First-principles data

monoclinic Sr2Sb2O2Te3 (No. 12) was studied in HSE06 hybrid DFT, where its mean distance from Sb to its nearest neighbour equals 1.984 Å.